- orthorhombic Au4Li3 in Immm: r2SCAN+SOC (remark: doubtful: it includes the strain energy of another functional's geometry) formation energy -0.48 eV/atom
- monoclinic AuCu2In4(100) slab in C2/m, 3.6 Å thick: r²SCAN work function 4.00 eV
- tetragonal Nb8Mn in I4/mmm: HSE06 density of states within about 0.4 eV of the Fermi level 0.950 states/eV per atom
- tetragonal MgTiCu4 in P4/mmm: r²SCAN lattice constant a 3.093 Å, lattice constant c 8.487 Å
- Cd3Zn2S2Te3 in R3m: HSE06 volume 28.8 Å³/atom
- cubic NbCoPb in F-43m: r²SCAN shear modulus (Hill average) 67.67 GPa, Young's modulus (Hill average) 177.4 GPa, elastic constant C11 287.5 GPa, elastic constant C12 91.10 GPa, elastic constant C44 52.53 GPa, Poisson's ratio (Hill average) 0.311
- hexagonal Ti4AgC3 in P6_3/mmc: LDA (remark: doubtful: it includes the strain energy of another functional's geometry) formation energy -0.75 eV/atom
- rhombohedral CaPd2NiGa4 in R-3m: HISS theoretical band gap 0.00 eV
- trigonal Ca2Au2AsSb in P3m1: GGA-PBEsol volume 22.8 Å³/atom
- hexagonal MgPt2Ga(10-10) slab in P6_3/mmc, 11.0 Å thick: mBEEF work function 4.66 eV
- orthorhombic Ta3Mo in Immm, neutral Ta vacancy (VTa) (site 1 of 2), supercell size: 36 atoms, chemical potential limit: Ta-rich: HSE06 (remark: doubtful: it includes the strain energy of another functional's geometry) formation energy 4.98 eV
- trigonal strontium zincate (SrZnO2) in P3_121: MS1 hole mass (harmonic mean over directions) 2.571 m_e